Computed values

Q: What does r2SCAN+rVV10 give for the (11-20) surface of NiCuF6 (space group R-3) (7.3 Å film) (remark: doubtful: it includes the strain energy of another functional's geometry)?
A: The surface energy σ is 0.91 J/m2.

Task: estimate the PBEsol+SOC result for CrGa₂Ir(110) surface (space group Fm3̄m, no. 225) (film 4.3 angstroms in thickness).
Answer: workfunction 4.73 eV